Calculated properties

Calculations on an As substitutional on Ge (6-fold site) in Al₆Ge₅ in R3̄c (substituted fraction x = 1/30) with r2SCAN yield a lattice constant a of 11.46 Å, a lattice parameter c of 11.68 Å, an average bond length at the dopant site (6 nearest neighbors) of 2.655 Å and a relative variation of the volume per atom of 0.033 %.

Calculations on La₆Ga₂BC in Cm with PBEsol yield a ΔE_f of -0.21 eV per atom.

Calculations on Sc4TiAs5 in I4/m with HSE06 yield an electronic DOS in a window of about ±0.2 eV centered on the Fermi energy of 0.236 states/eV per atom.

With HSE06, we obtain for Zr₅Ru₆Al in C2/m an electronic DOS in a window of about ±0.4 eV centered on the Fermi energy of 0.197 states/eV per atom.